pristine NiSi(010) in the Pnma setting with b as the smallest lattice parameter, surface Ni atom (bonded to 6 Si, and to Zn of the adsorbate; 1.3 Å below the adsorbate-free surface's top heavy atom) beside reacted ZnMe2 (split into CH3Zn (on Ni and Si) and CH3 (on Si)), surface coverage 0.89 nm⁻² | PBEsol ΔSCF on r2SCAN+rVV10 geometries (remark: its lab check passed, but had no case like this; the thin slab distorts; the surface is metastable, as it has a lower form; other products may be lower) | core-level Ni 2p3/2 binding-energy shift (relative to the substrate's own line) -0.43 eV